{"compound": "Hf(CH3O)4 + SiH3N(CH3)2 → Hf(N(CH3)2)(CH3O)3 + SiH3OCH3 (ligand exchange, gas phase)", "method": "PW6B95-D3(BJ)//ωB97X-D3(BJ)", "remark": "not checked against measurements", "reaction enthalpy at 298 K [kJ/mol]": 32.4}
{"compound": "clean β-Ga2O3(010) surface", "system": "surface Ga atom (bonded to 5 O; 1.7 Å below the adsorbate-free surface's top heavy atom) beside reacted HCl (split into Cl (on Ga) and H (on O)), θ = 0.73 nm⁻²", "method": "HSE06 ΔSCF on r²SCAN+rVV10 geometries", "remark": "its lab check passed, but had no case like this; the surface is metastable, as it has a lower form; its calibration, in a metal, may not carry over; other products may be lower", "core-level Ga 2p3/2 binding energy (from the vacuum level of the adsorbate-free surface, calibrated to one measured line) [eV]": 1123.30}
{"compound": "alpha-Al2O3", "space_group": "R-3c", "system": "vanadium atom occupying an Al lattice site, N_defect = 1e20 cm^-3, charge state +2, free-carrier scattering omitted", "method": "PBEsol (partly with r²SCAN force constants) + T-matrix and Boltzmann transport", "remark": "the same calculation in r2SCAN missed its lab check on dopants that give free carriers", "mean phonon-defect scattering rate from the mass change alone (2 THz) [ns⁻¹]": 0.069, "mean phonon-defect scattering rate from the mass change alone (3 THz) [ns⁻¹]": 0.43, "mean phonon-defect scattering rate from the mass change alone (4 THz) [ns⁻¹]": 1.8, "mean phonon-defect scattering rate from the mass change alone (6 THz) [ns⁻¹]": 29, "mean phonon-defect scattering rate from the mass change alone (8 THz) [ns⁻¹]": 57, "mean phonon-defect scattering rate from the mass change alone (12 THz) [ns⁻¹]": 27}
{"compound": "free-standing graphene with a divacancy and a single H atom", "method": "r²SCAN+rVV10", "remark": "barely checked against measurements", "binding energy (at its deepest site, against the free atom, positive if bound) [eV]": 2.71}
{"compound": "Ni(iPr-amd)2 adsorbed on Ni/Si-terminated NiSi(010) (axes b < a < c)", "system": "iPr-amd: N,N'-diisopropylacetamidinate", "method": "optB88-vdW//rev-vdW-DF2", "remark": "the same calculation in rev-vdW-DF2 missed its lab check; the surface itself rearranges", "adsorption energy (negative if bound) [eV]": -3.80, "formation energy (against Ni(s), CH4(g), NH3(g) and H2(g)) [eV]": 10.87}
{"compound": "amorphous In-Ga-Zn oxide (In:Ga:Zn = 1:3:6)", "system": "Zn atom (neighbours O at 1.98, 2.02 and 2.03 Å; H at 1.69 Å; nearest metal Zn at 2.86 Å; 1.69 Å from the defect) at an O vacancy holding one H (charge -1; as H on metal; the missing O was bonded to 1 Ga and 3 Zn; nearest metals Zn at 1.5 Å, Ga at 1.7 Å, Zn at 2.0 Å, Zn at 2.3 Å and Ga at 3.5 Å)", "method": "r²SCAN ΔSCF", "remark": "not checked against measurements; a learned potential made the glass; metals trap two of the electrons, and in HSE06 such forms are almost never as stable as charge +1; without the cell's charged background, about 0.2 eV higher per unit of positive charge", "core-level Zn 2p binding-energy shift (relative to its element's mean in the defect-free film) [eV]": 0.42}
{"compound": "orthorhombic TiSi (titanium silicide)", "space_group": "Pnma", "system": "Nb impurity, element-rich limits at μ_i = μ_i(pure element) or where a vacancy formation energy reaches zero, other compounds neglected", "method": "r2SCAN meta-GGA", "remark": "not checked against measurements; this route is in doubt", "equilibrium activation energy of diffusion as an interstitial, from its most stable site (Ti-rich) [eV]": 6.65, "equilibrium activation energy of diffusion as an interstitial, from its most stable site (Si-rich) [eV]": 8.26}
{"compound": "monoclinic ZrO2", "space_group": "P2_1/c", "system": "Se atom occupying an O lattice site (SeO), O sublattice position coordinated by 4 Zr atoms, mean separation 2.21 Å, total spin magnetization 0 μB (charge state +6), 1 μB (charge state +5), metastable state of the +6 defect", "method": "HSE06 hybrid DFT", "remark": "it has rearranged away from the named sites; one charge is never the lowest (negative U); an unsure charge correction; the carrier changes its orbital on the way; one vibration describes it poorly; the host also self-traps holes; such barriers missed their lab check, and real ones can be far lower", "classical capture barrier from the configuration-coordinate curves (hole capture at charge +5) [eV]": 0.35, "Marcus capture barrier (hole capture at charge +5) [eV]": 0.25}
{"compound": "SiF3CH3(a) → SiF2CH3(a) + F(a) on CoSi2(110)-Co/Si", "method": "optB88-vdW//rev-vdW-DF2", "remark": "the same calculation in rev-vdW-DF2 missed its lab check", "activation barrier from the adsorbed reactant [eV]": 1.08, "energy of the transition state relative to the gas-phase reactant [eV]": 0.69}
{"compound": "reaction Si2H6* → SiH3SiH2* + H* on Si-terminated IrSi(011) (axes b < a < c) precovered with 2.5 CH2CHCH2 per nm²", "system": "supercell area of 1.57 nm²", "method": "rev-vdW-DF2", "remark": "this method missed its lab check on clean surfaces' barriers; the saddle has no imaginary mode on a rigid slab; the saddle is mainly another motion than the bond's breaking", "reverse activation barrier from the separately adsorbed products [eV]": 2.18, "energy of the transition state relative to the gas-phase reactant [eV]": -0.16}
{"compound": "AB-type thermal ALD process for Mo5Si3 on Si-terminated Mo5Si3(110) (A = Mo(N(CH3)2)4, B = SiH3N(CH3)2)", "system": "doses: 10 Pa for 2 s then 100 Pa for 10 s, with 5 s purges", "method": "a mean-field microkinetic model on r²SCAN+rVV10//rev-vdW-DF2 (worse than guessing on published processes)", "remark": "this model missed its lab check; growth from the precursor alone may be false; the model has no sink for the precursor's carbon, so any that stays limits growth; saturation is unsure, as dense layers rebuild the surface; unlimited, CVD-like growth from an endless supply of gas, off the film's composition, with solid C favoured; the precursor alone deposits more if its residues can form a compound; not yet steady", "net Mo growth per cycle (400 °C) [atoms/nm²]": 0.17, "net Si growth per cycle (400 °C) [atoms/nm²]": 0.34}
{"compound": "B1 MgO", "system": "complex formed by a Li atom occupying a Mg lattice site and a B atom occupying a Mg lattice site (LiMg–BMg), charge 0, atom: Li with 6 O at 2.00 to 2.24 Å and 1 B at 2.43 Å, part of the defect", "method": "HSE06 ΔSCF on r²SCAN geometries", "remark": "such values missed their lab check, which had only other elements", "core-level Li 1s binding-energy shift (relative to Li on Mg's site at charge -1) [eV]": 0.62}